With r²SCAN+rVV10, we obtain for KLaTe<sub>2</sub> (potassium lanthanum telluride) [R-3m] a calculated density of 4.68 g/cc, an energy relative to the most stable decomposition products of -92 meV per atom and a crystal binding energy relative to isolated atoms of 4.27 eV atom⁻¹.
With DFT (r2SCAN), we obtain for Gd<sub>2</sub>Pt<sub>6</sub>Cu<sub>2</sub>B (gadolinium platinum copper boride) [Amm2] (remark: the magnetic order is undecided) a magnetic moment of 1.29 μB per atom.
With DFT (r2SCAN), we obtain for LiTa<sub>3</sub>N<sub>4</sub> (lithium tantalum nitride) [Pm-3m] a calculated density of 12.51 g/cc, an energy relative to the most stable decomposition products of 156 meV per atom, a crystal binding energy relative to isolated atoms of 6.80 eV atom⁻¹ and a DOS at E<sub>F</sub> of 0.26 per eV per atom.
Calculations on NaCl-type TlI with DFT (r2SCAN) yield a calculated density of 6.28 g/cc, an energy relative to the most stable decomposition products of -161 meV per atom and a crystal binding energy relative to isolated atoms of 2.43 eV atom⁻¹. Measurements on TlI (Cmcm) find a cohesive energy of 425 kJ/mol (heats of formation). Measurements on TlI (yellow, Cmcm) find a density of 7.09 g/cm³.